Simulation summary

| compound | space group | system | theory | remark | planar fault energy [mJ/m²] |
|---|---|---|---|---|---|
| boron arsenide (BAs) | F-43m | APB on (110), after sliding sideways from the ideal structure, with 2×10²⁰ free holes per cm³ | LDA on r²SCAN geometries | not checked against measurements | 298 |
| silicon (Si) | Fd-3m | intrinsic stacking fault (ISF) on (111) | r²SCAN with an RPA correction | - | 63.2 |